| compound | symmetry | case | theory | remark | result |
|---|---|---|---|---|---|
| HfTiCo2Cu2Al2 | P-4m2 | Ti_Cu^0 defect, 32-atom cell | r2SCAN meta-GGA | - | mean outward shift of the defect site's first shell of neighbours 0.016 Å; largest shift of a host atom 0.067 Å |
| W3VS7Se | Pm | v_S^0 defect (site 2 of 7), 24-atom cell | r2SCAN meta-GGA | - | density of states within about 0.4 eV of the Fermi level 0.307 states/eV per atom |
| Co2Ni7 | - | thin (11-20)-oriented layer, about 8 Å thick ({211} on the underlying cubic axes), with Cu for the outermost Ni | HSE06 hybrid DFT | - | magnetic moment 0.91 μB/atom |
| D88 Zr5Si3 | - | Ru_Zr defect (8-fold site), 5% Ru | OFR2 | - | density of states within about 0.4 eV of the Fermi level 0.591 states/eV per atom |
| Au3Ag2 | P4/m | (110) surface, 13.5 Å film | HSE06 hybrid DFT | - | density of states within about 0.2 eV of the Fermi level 0.259 states/eV per atom |
| Y2Sc3In3N8 | Cmm2 | C_N defect (next to 1 In, 3 Sc and 2 Y), 1 in 16 | HSE06 hybrid DFT | doubtful | calculated widest gap near the Fermi level 1.155 eV |
| W2Ga2Al7(010) surface | C2/m | 8.1 Å film | r2SCAN meta-GGA | - | work function 4.08 eV |
| ScAuIn | P-62m | V_Au^0 defect (next to 6 In and 3 Sc), 27-atom cell | HSE06 hybrid DFT | - | density of states within about 0.4 eV of the Fermi level 0.297 states/eV per atom |
| Ir2O2F3 | - | thin (001)-oriented layer, about 11 Å thick (on the ordered crystal's own axes) | DFT (PBEsol) | doubtful: the cells may be in different spin or electronic states, so their differences needn't come from the stated change | density of states within about 0.2 eV of the Fermi level 0.663 states/eV per atom |
| Hf3SnO8 | P2 | P_O defect (site 1 of 4), 1 in 16 | r2SCAN meta-GGA | - | substitution energy 8.94 eV |
| Y3ZrAs4 | Cmmm | Ge_As defect (next to 4 Y and 2 Zr), 1 in 16 | r2SCAN-L | - | density of states within about 0.4 eV of the Fermi level 0.233 states/eV per atom |
| Mg3RhPt2In3 | P-62m | - | PBEsol+DMFT | - | largest lasting moment of a d shell in the paramagnet 0.081 μB; largest instantaneous moment of a d shell 1.099 μB; mass enhancement of the quasiparticles 1.027 |
| KCrSeTe(11-20) surface | R3m | 3.9 Å film | SevenNet-0 (machine-learned potential) | - | surface energy 0.17 J/m2 |
| Zn3SSe2 | Cc | - | vdW-DF-cx | - | hole mass (harmonic mean over directions) 0.282 m_e |
| PrCo2B2(101) surface | I4/mmm | 9.9 Å film | PBEsol+SOC | - | calculated band gap 0.00 eV |
| SrCaAg2(110) surface | P4/mmm | 10.6 Å film | DFT (PBEsol) | - | work function 2.68 eV |
| A15 trivanadium silicide | - | Cr_Si defect, 1 in 8 | r2SCAN meta-GGA | - | lattice constant a 4.679 Å; mean distance from the doped site to its 12 nearest neighbours 2.611 Å; change in volume per atom -0.220 % |
| MoPt2Si2Ge(010) surface | Pmc21 | 9.3 Å film | DFT (PBEsol) | - | density of states within about 0.2 eV of the Fermi level 0.526 states/eV per atom |
| BaSrIn | - | (110) film, about 14 Å thick, with La for the outermost Ba | WC | - | work function 2.25 eV |
| SrFe2P4 | I4/mmm | - | r2SCAN meta-GGA | - | density of states within about 0.4 eV of the Fermi level 0.529 states/eV per atom |
| La2Pt4AlGe3 | P-4m2 | V_Pt^0 defect (site 3 of 3), 30-atom cell, from the pure elements | OFR2 | doubtful: it includes the strain energy of another functional's geometry | formation energy 2.87 eV |
| Mg14InGa | P4/mmm | - | BEEF-vdW | doubtful | density of states within about 0.4 eV of the Fermi level 0.385 states/eV per atom |
| MgHf4Zr5(101) surface | P4/mmm | 9.3 Å film | HSE06 hybrid DFT | - | work function 3.35 eV |
| InAl5(110) surface | P4/mmm | 4.2 Å film | r2SCAN meta-GGA | doubtful | density of states within about 0.2 eV of the Fermi level 0.549 states/eV per atom |
| Hf2TaMoSi2 | Pmc21 | Nb_Ta defect, 1 in 4 | r2SCAN meta-GGA | - | lattice constant a 3.532 Å; lattice constant b 8.308 Å; lattice constant c 6.938 Å; mean distance from the doped site to its 6 nearest neighbours 2.662 Å; change in volume per atom 0.107 % |
| BaSr2O | Fd-3m | La_Sr defect, 1 in 16 | r2SCAN meta-GGA | - | lattice constant a 11.16 Å; mean distance from the doped site to its 2 nearest neighbours 2.262 Å; change in volume per atom 0.708 % |
| ScHfAg4(101) surface | P4/mmm | 13.0 Å film | DFT-LDA | doubtful: it includes the strain energy of another functional's geometry | surface energy 2.01 J/m2 |
| LaY3Co2In2 | Cm | - | PET-OMat-S (machine-learned potential) | - | transverse speed of sound in a polycrystal 1.916 km/s; elastic Debye temperature 218.7 K |
| In4NAs3 | P21 | Cd substituting for In (site 2 of 4), 1 in 16 | r2SCAN meta-GGA | - | lattice constant a 7.157 Å; lattice constant b 7.120 Å; lattice constant c 7.138 Å; mean distance from the doped site to its 2 nearest neighbours 2.415 Å; change in volume per atom 0.046 % |
| BaCrS2 | P4/nmm | Y_Ba defect, 1 in 8 | r2SCAN+rVV10 | doubtful | net spin moment of the cell 0.235 μB; largest spin moment on one atom 3.394 μB |
| CsNaPH | P3m1 | Ge substituting for P, 25% Ge | HSE03 | - | calculated widest gap near the Fermi level 0.317 eV; net spin moment of the cell 1 μB; largest spin moment on one atom 0.284 μB |
| TaNb2WS8 | Pmm2 | - | PBEsol+DMFT | - | largest lasting moment of a d shell in the paramagnet 0.233 μB; largest instantaneous moment of a d shell 1.694 μB; mass enhancement of the quasiparticles 1.082 |